Computed values

amorphous SiO2 with 4.1 OH per nm², band of the C-H stretch of CH bonded to two C and Hf (5 modes per cell) at the reacting site before the step O-H* + O-Hf(C5H5)(NMe2)2* → (O)2Hf(C5H5)(NMe2)* + HNMe2 (earlier: HfCp(NMe2)3 binds at O-H and loses NMe2 as HNMe2), 1.5 nm² cell | r2SCAN+rVV10 (remark: such values missed their lab check in r2SCAN+rVV10; one small patch, and a learned potential made the glass) | min. harmonic freq. in the band: 3198 1/cm | max. harmonic freq. in the band: 3235 1/cm
bond-breaking step that turns adsorbed AlH(CH₃) into adsorbed Al(CH₃) plus hydrogen adatom on Al/Sc-terminated Al₃Sc(111) | rev-vdW-DF2 (remark: this method puts whole depositions too far uphill) | surface reaction energy ΔE, each adsorbate in its own cell: -0.04 eV
Ni2Si (Pnma), H migration by the interstitial mechanism, no tunneling, direction unspecified | r2SCAN + harmonic transition-state theory (remark: not checked against measurements; reaching this path from the most stable site may cost more) | DD/DH at 100 °C: 0.95 | DD/DH at 400 °C: 0.81 | DD/DH at 800 °C: 0.75
the gas-phase dissociative ionization e⁻ + IrFCl3 → IrFCl2 + Cl⁺ + 2 e⁻ | B2GP-PLYP-D3(BJ)//ωB97X-D3(BJ) (remark: not checked against measurements) | thermodynamic threshold (T = 0 K): 15.31 eV
O interstitial in amorphous In-Zn-O (In:Zn = 1:3), at a site where it rests at charge 0 as a peroxide ion, with O bonded to Zn at 2.06 Å, Zn at 2.06 Å, In at 2.40 Å, and O bonded to Zn at 1.96 Å, Zn at 2.16 Å, Zn at 2.24 Å, Fermi level at the conduction band minimum, against ½O2 | HISS (remark: a learned potential made the glass; not checked against measurements, and a related check on crystals missed; one site in one model) | energy of formation for charge state 0: 0.61 eV
amorphous In-Ga-Zn oxide (In:Ga:Zn = 1:3:2), Ga atom (neighbours O at 1.87, 1.88 and 1.89 Å; H at 1.56 Å; nearest metal Ga at 2.97 Å; 1.56 Å from the defect) at an O vacancy holding one H (charge +1; as H on metal; the missing O was bonded to 1 In, 1 Ga and 2 Zn; nearest metals Ga at 1.7 Å, Zn at 2.1 Å, Zn at 2.3 Å, In at 2.8 Å and Ga at 3.5 Å) | HSE06 on r2SCAN geometries (remark: such values missed their lab check; a learned potential made the glass) | ⁷¹Ga quadrupole coupling C_Q (eQV_zz/h): 18.3 MHz | asymmetry parameter of the nuclear quadrupole interaction: 0.82
the gas-phase reaction Si3H8 → SiH(SiH3) + SiH4 | PBE0-D3(BJ) | reaction enthalpy ΔHr at T = 298 K: 247.0 kJ mol⁻¹ | reaction entropy change at 298 K, 1 bar: 147 J/(mol K)
an isolated pair of neutral S and In atoms, lowest electronic state found | scalar-relativistic r2SCAN (remark: the basis may hold a barely bound electron too tightly) | highest occupied one-electron energy level at an internuclear separation of 0.45 Å: -0.45 eV